{"formula": "BaSrCuGe (112̄0)", "sg": "R3m, no. 160", "case": "8.6 Å film", "xc": "DFT (LDA)", "calculated band-gap energy [eV]": 0.00}
{"formula": "NpAsS (100)", "sg": "P4/nmm, no. 129", "case": "5.7 Å film", "xc": "PBEsol+D3(BJ)", "calculated band-gap energy [eV]": 0.00}